DFT results

| compound | case | functional | remark | lg(k<sub>upper</sub> / s⁻¹) at 300 °C, 100 Pa of N<sub>2</sub> |
|---|---|---|---|---|
| gas-phase reaction SiH3N(C(CH3)(NCH3))(CH3) → SiH3N(C(CH3)(N))(CH3) + CH3 | - | a collision-limit estimate on r2SCAN-D4//PBE0-D3(BJ) with Lindemann falloff | not checked against measurements | -8.5 |
| the gas-phase reaction Zn(C2H5)I → ZnI + C2H5 | - | a collision-limit estimate on ωB97M-V//PBE0-D3(BJ) with Lindemann falloff | not checked against measurements | -7.2 |
| the gas-phase reaction WF5 → WF4 + F | - | a collision-limit estimate on ωB97M-V//PBE0-D3(BJ) with Lindemann falloff | not checked against measurements | -24.3 |
| gas-phase reaction MoOBr2 → MoOBr + Br | - | a collision-limit estimate on CCSD(T)//PBE0-D3(BJ) with Lindemann falloff | not checked against measurements | -19.7 |
| gas-phase reaction Co(iPr-amd)2 → Co(iPr-amd) + iPr-amd | iPr-amd: N,N'-diisopropylacetamidinate | a collision-limit estimate on PBE0-D3(BJ) with Lindemann falloff | not checked against measurements | -16.7 |
| the gas-phase reaction Al(CH3)3 → Al(CH3)2 + CH3 | - | a collision-limit estimate on ωB97M(2)//PBE0-D3(BJ) with Lindemann falloff | not checked against measurements | -14.3 |
| the gas-phase reaction Ru(dmpd)2 → Ru(CH3C(CH2)CHC(CH2)CH2)(dmpd) + H | dmpd: 2,4-dimethylpentadienyl | a collision-limit estimate on ωB97M-V//PBE0-D3(BJ) with Lindemann falloff | not checked against measurements | -18.5 |
| gas-phase reaction CH3F → CH2F + H | - | a collision-limit estimate on r2SCAN-D4//PBE0-D3(BJ) with Lindemann falloff | not checked against measurements | -23.3 |
| gas-phase reaction SiBr3N(CH3)2 → SiBr2N(CH3)2 + Br | - | a collision-limit estimate on PBE0-D3(BJ) with Lindemann falloff | not checked against measurements | -16.1 |
| gas-phase reaction Ti(CH3CH(CH3)O)4 → Ti(CH3CH(CH3)O)3(CH3CHO) + CH3 | - | a collision-limit estimate on r2SCAN-D4//PBE0-D3(BJ) with Lindemann falloff | not checked against measurements | -7.7 |
| gas-phase reaction AlH2I → AlHI + H | - | a collision-limit estimate on PBE0-D3(BJ) with Lindemann falloff | not checked against measurements | -17.3 |
| the gas-phase reaction Al(C2H5)F2 → AlF2 + C2H5 | - | a collision-limit estimate on r2SCAN-D4//PBE0-D3(BJ) with Lindemann falloff | not checked against measurements | -8.4 |